DFT results

[PBEsol on r²SCAN+rVV10 geometries] polar Pca2_1 Hf0.5Zr0.5O2(001) slab between the (110) faces of two molybdenum electrodes shorted together, 8 cation planes thick, ordered alloy, bcc Mo strained to fit the film, abrupt single-domain model, polarization counted from cubic fluorite, with Ti in place of all the outermost cations at its top interface, at the bottom electrode (remark: the same calculation in r2SCAN+rVV10 missed its lab check; includes any change in the interface's bonding): change in the electron barrier on polarization switching (pointing away from the electrode minus toward it) = 0.02 eV
[PBEsol with a finer k-mesh on r²SCAN+rVV10 geometries] TiN/o-Hf0.5Zr0.5O2/TiN stack in short circuit ((001)-oriented Pca2_1 film, Ti-terminated (111) electrodes), 8 cation planes thick, ordered alloy, rock-salt TiN strained to fit the film, abrupt single-domain model, polarization counted from cubic fluorite, with 1/2 H added for each outermost cation at its top interface, at the bottom electrode (remark: the same calculation in r2SCAN+rVV10 missed its lab check; includes any change in the interface's bonding): change in the electron barrier on polarization switching (pointing away from the electrode minus toward it) = 0.49 eV